Calculations on the (100) surface of SmTiO3 (Pnma) with r²SCAN (remark: on (100), N next to Sm and Ti, H to O and Sm) yield a barrier to splitting adsorbed NH3 in r2SCAN of 0.41 eV and a transition-state energy for splitting NH3 in r2SCAN of -0.51 eV.

With r2SCAN+rVV10, we obtain for the (310) face of Al₂BaTe₄ (P4/nbm) a surface energy of 0.4 J/m2.

With r²SCAN, we obtain for beta-MnS (F-43m) a shear modulus of 18 GPa and a Young's modulus of 49 GPa.

With HSE, we obtain for TiAlAsO₆ (P312) a volume of 9 Å³/atom.